Simulation summary

With HISS+SOC, we obtain for the (11-20) ordered Cd0.5Zn0.5Se0.75Te0.25 surface (space group R3m, No. 160) (4.2 Å film) a computed bandgap energy of 3.2 eV.
Calculations on a Sb substitutional on Pt (SbPt) in Sr3ZnPtO6 (space group R-3c, No. 167) (1 in 4) with PBEsol yield a net spin magnetisation per cell of 0.926 Bohr magnetons and a maximum spin magnetic moment on a single atom of 0.231 Bohr magnetons.
With HSE06, we obtain for the (11-20) Ca2LaBiO6 surface (space group R-3, No. 148) (9.0 Å film) an E_vac − E_VBM of 6.4 eV.
Calculations on ZrTe (space group P-6m2, No. 187) with optPBE-vdW yield a density of states within about 0.4 eV of the Fermi energy of 0.302 states/eV per atom.